Computed values

a shorted capacitor of polar (Pca21) Hf0.5Zr0.5O2 (001) between Ti-ended TiN(111) electrodes, 8 cation planes thick, ordered alloy, rock-salt TiN strained to fit the film, abrupt single-domain model, polarization counted from cubic fluorite, with 1/6 O added for each outermost cation at its top interface, polarized toward the top interface; r²SCAN+rVV10 (remark: the same calculation in HSE06 missed its lab check; sensitive to spin); electron barrier height for polarization directed toward the interface: 0.73 eV
ferroelectric t-BaTiO3(001) (P4mm) between (001)-oriented platinum plates with no voltage across them, 17 cation planes thick, ending in BaO, at -3% biaxial strain, fcc Pt strained to fit the film, abrupt single-domain model; RPBE on r²SCAN+rVV10 geometries (remark: the same calculation in HSE06 missed its lab check); conduction-band offset from the electrode Fermi level (P away from the interface): 0.40 eV; electron barrier height for polarization directed toward the interface: 0.67 eV; depth of the valence-band maximum below the electrode Fermi level (P away from the interface): 1.58 eV; φBp at the interface where P points from the film into the electrode: 1.31 eV
FE PbZr0.5Ti0.5O3 (tetragonal, P4mm, (001) orientation) between the Co-terminated faces of two CoAl(001) electrodes shorted together, 16 cation planes thick, ending in (Zr,Ti)O2 below and PbO above, ordered alloy, CsCl-type CoAl strained to fit the film, abrupt single-domain model, polarized away from the top interface; r²SCAN+rVV10 (remark: the same calculation in HSE06 missed its lab check; sensitive to spin; a band edge is near the Fermi level in r2SCAN+rVV10, so carriers may spill into the film); conduction-band offset from the electrode Fermi level (P away from the interface): 1.48 eV; electron barrier height for polarization directed toward the interface: 0.15 eV; depth of the valence-band maximum below the electrode Fermi level (P away from the interface): 1.35 eV; φBp at the interface where P points from the film into the electrode: 2.68 eV
short-circuited TiN(111)/wz-Al0.67Sc0.33N(0001)/TiN(111) heterostructure with each electrode terminated by its Ti plane, 8 cation planes thick, ordered alloy with zigzag chains of the rarer cation, rock-salt TiN strained to fit the film, abrupt single-domain model, with Ru in place of the metal of the electrode's first plane at its top interface, polarized away from the top interface; HSE06 band edges on the r²SCAN+rVV10 line-up (remark: this method missed its lab check; the electrode is strained by up to 5.6%; an electrode reconstructed); conduction-band offset from the electrode Fermi level (P away from the interface): 2.03 eV; electron barrier height for polarization directed toward the interface: 2.00 eV; depth of the valence-band maximum below the electrode Fermi level (P away from the interface): 2.20 eV; φBp at the interface where P points from the film into the electrode: 2.23 eV
a shorted capacitor of wurtzite AlN (0001) between Ru(0001) electrodes, 8 cation planes thick, hcp Ru strained to fit the film, abrupt single-domain model, with 2/3 N added for each outermost cation at its top interface, polarized away from the top interface; LDA on r²SCAN+rVV10 geometries (remark: the same calculation in HSE06 missed its lab check); conduction-band offset from the electrode Fermi level (P away from the interface): 1.49 eV; electron barrier height for polarization directed toward the interface: 2.74 eV; depth of the valence-band maximum below the electrode Fermi level (P away from the interface): 2.86 eV; φBp at the interface where P points from the film into the electrode: 1.61 eV
Ru/o-Hf0.5Zr0.5O2/Ru stack in short circuit ((111)-oriented Pca2_1 film, (0001)-oriented metal), 6 cation planes thick, ordered alloy, hcp Ru strained to fit the film, abrupt single-domain model, polarization counted from cubic fluorite, with Ge in place of all the outermost cations at its top interface, polarized away from the top interface; r²SCAN+rVV10 (remark: the same calculation in HSE06 missed its lab check); conduction-band offset from the electrode Fermi level (P away from the interface): 2.50 eV; electron barrier height for polarization directed toward the interface: 2.05 eV; depth of the valence-band maximum below the electrode Fermi level (P away from the interface): 1.99 eV; φBp at the interface where P points from the film into the electrode: 2.44 eV